Computed values

EtCOOH adsorbed on bare anatase TiO2(101), coverage 0.86 per nm², intact by rev-vdW-DF2//r2SCAN+rVV10 => E_ads (negative for stable adsorption) -1.24 eV